crystal, system, method, remark, result
Ni on the Ru site at the coincidence interface between RuAl(110) and Ti-terminated TiN(111), "A = 1.64 nm² per solute, coincidence lattice of 13:21 surface meshes, azimuthal rotation 11.3°, TiN strained by 1.7% and -1.2%", r²SCAN, "not checked against measurements; an idealized interface, with no sites tried inside the TiN", segregation energy from a substitutional site in bulk RuAl (negative if bound) (most stable site) -0.02 eV
"RuAl(110)/SiO2(0001) coincidence interface (α-quartz, O-terminated), Ta on Al site", "A = 1.26 nm² per solute, coincidence lattice of 10:6 surface meshes, azimuthal rotation 0°, SiO2 strained by 1.1% and -1%", GGA-PBEsol, "not checked against measurements; an idealized interface, with no sites tried inside the SiO2; the partner has distorted; the interface was relaxed in a higher electronic state", segregation energy from a substitutional site in bulk RuAl (negative if bound) (most stable site) 0.44 eV
P substituting for Ru at the Σ7 (321)[-111] symmetric tilt grain boundary in CsCl-type RuAl, "Ru substitutional site, 1.1 Å off the boundary plane, 1 solute/1.00 nm²", r²SCAN, not checked against measurements, segregation energy from a substitutional site in bulk RuAl (negative if bound) -1.27 eV
W replacing Al at the coincidence heterointerface of RuAl(110) and the Si-terminated (111) face of 3C-SiC, "substituting on the most open Al site, one solute atom per 1.64 nm², matched at 13:20 surface cells, rotated by 16.1°, SiC strained by 0.8% and -1.3%", r²SCAN, "not checked against measurements; an idealized interface, with no sites tried inside the SiC; the host has moments that may be an artifact", segregation energy from a substitutional site in bulk RuAl (negative if bound) 0.84 eV
Mo substituting for Ru at the coincidence interface of RuAl(110) with Ta-terminated WC-type TaN(0001), "one solute atom per 1.51 nm², matched at 6:10 surface cells, rotated by 24.7°, TaN strained by 1.6% and -0.5%", RPBE, "not checked against measurements; an idealized interface, with no sites tried inside the TaN", segregation energy from a substitutional site in bulk RuAl (negative if bound) (most stable site) -0.12 eV